r2SCAN+rVV10 gives Ge4Zn2O4Br3Cl [P1] an energy of mixing from Ge2ZnO2Cl2 and Ge2ZnO2Br2 in the C2/m structure of 1.083 meV/atom.